Q: What does PBEsol give for ThSi (P63/mmc)?
A: The density of states within about 0.4 eV of the Fermi level is 0.625 states/eV per atom.

Task: estimate the LDA result for a fluorine-for-oxygen substitution (F_O) in disilicon dinitride oxide (No. 36) (1 out of 6).
Answer: substitution energy 4.00 eV

Task: estimate the PBE result for zinc-blende AlP (F-43m).
Answer: highest zone-centre vibration of the computed cell 426.6 cm⁻¹

Q: What does PBE give for Cu2Sb-type manganese aluminum germanide?
A: The density of states within about 0.2 eV of the Fermi level is 0.513 states/eV per atom, the spin polarisation near the Fermi level is -46.39 % and the largest spin moment on one atom is 1.784 μB.
As measured, it has an ordered moment of 1.7 μB (Cu2Sb type, for Mn, M(I) site).

Q: What does PBE+D3(BJ) give for a tungsten-for-molybdenum substitution (W_Mo) (next to 6 Se) in ordered MoS0.5Se1.5 (No. 156) (1 out of 8)?
A: The substitution energy is 0.36 eV.

Task: estimate the SevenNet-l3i5 (machine-learned potential) result for a chromium-for-manganese substitution (Cr_Mn) in manganese monosulfide (No. 225) (1 out of 16) (remark: not the ground state).
Answer: substitution energy 0.02 eV

Task: estimate the r2SCAN result for the neutral oxygen vacancy (V_O) (3-fold site) in Hf2ZrTiO8 (No. 121) (simulation box of 24 atoms).
Answer: mean outward shift of the defect site's first shell of neighbours -0.029 Å and largest shift of a host atom 0.228 Å

Q: What does PET-OMat-S+D3(BJ) (machine-learned potential) give for the neutral indium vacancy (V_In) in ordered In0.5Ga0.5Se (No. 187) (pure-element reservoirs, 32-atom supercell)?
A: The formation energy is 2.28 eV.

Task: estimate the HSE06 result for PbZrO3 (P4mm).
Answer: calculated band gap 3.21 eV

Task: estimate the PBE+D3(BJ) result for WMoS3Se (No. 8).
Answer: formation energy -0.89 eV/atom

Task: estimate the r²SCAN+D3(BJ) result for HgZnSeTe (P3m1).
Answer: volume 28.4 Å³/atom

Task: estimate the MACE-MPA-0 (machine-learned potential) result for Sn3Ge3Se2STe3 (No. 8).
Answer: volume 28.2 Å³/atom

Task: estimate the SevenNet-l3i5 (machine-learned potential) result for YLuV2O8 (No. 82).
Answer: shear modulus (Hill average) 55.63 GPa, Young's modulus (Hill average) 148.5 GPa, highest zone-centre vibration of the computed cell 801.9 cm⁻¹, energy of mixing from YVO4 and LuVO4 in the I41/a structure 2.211 meV/atom, Poisson's ratio (Hill average) 0.334 and longitudinal speed of sound in a polycrystal 6.245 km/s

Task: estimate the PBE+D3(BJ) result for neutral sulfur on the tantalum site (S_Ta) (next to 6 Se) in TaNbSSe3 (No. 156) (simulation box of 36 atoms).
Answer: density of states within about 0.4 eV of the Fermi level 0.609 states/eV per atom

Task: estimate the PBEsol result for the neutral lithium vacancy (V_Li) (10-fold site) in Li2CdSnGe2 (No. 160) (simulation box of 24 atoms).
Answer: density of states within about 0.4 eV of the Fermi level 0.189 states/eV per atom

Task: estimate the SevenNet-0+D3(BJ) (machine-learned potential) result for a free-standing 2D crystal of Sb2SeTe2 (No. 166) (3 monolayers).
Answer: cleavage energy 0.47 J/m2